* underdense amorphous InGaZnO4 of density 5.24 g/cm³, O atom (bonded to 1 In and 2 Zn at 1.87 to 2.02 Å), pristine structure from quench run 7: r2SCAN with semicore states (remark: such values missed their lab check; a learned potential made the glass) electric quadrupole coupling constant C_Q of the O-17 nucleus 4.69 MHz